Calculated properties

We ran r2SCAN ΔSCF on r2SCAN+rVV10 geometries on a C atom (in C8H20HfN2; bonded to 3 H and C; one of 4 alike) of the adsorbed product of the step O-H* + O-Hf(NEt2)3* → (O)2Hf(NEt2)2* + HNEt2 (earlier: Hf(NEt2)4 binds at O-H and loses NEt2 as HNEt2) on am-SiO2 with a surface OH concentration of 4.1 per nm² (0.69 nm⁻² coverage) (remark: not checked against measurements; one small patch, and a learned potential made the glass; the surface is metastable, as it has a lower form; the product may have lower forms) and found that its core-level C 1s binding-energy shift (relative to C bonded to 3 H and C in gaseous Hf(NEt2)4) is -0.35 eV, its initial-state part of the C 1s shift (relative to C bonded to 3 H and C in gaseous Hf(NEt2)4) is 0.21 eV and its final-state (screening) part of the C 1s shift (relative to C bonded to 3 H and C in gaseous Hf(NEt2)4) is -0.56 eV.